Simulation summary

orthorhombic CsNaPdP$_{2}$ (cesium sodium palladium phosphide) (space group No. 63)
functional: PBEsol, on the structure from r2SCAN+rVV10
ε$_{∞}$ (PBEsol): 10.04

LaSnSbO₆ (space group #149)
functional: PBEsol, on the structure from HSE06
ε$_{∞}$ (PBEsol): 3.99

As2Te2Se (space group R-3m)
functional: PBEsol, on the structure from r2SCAN+D4
ε$_{∞}$ (PBEsol): 37.14

monoclinic Ge$_{2}$ICl$_{7}$ (space group No. 8)
functional: PBEsol, on the structure from rev-vdW-DF2
ε$_{∞}$ (PBEsol): 2.92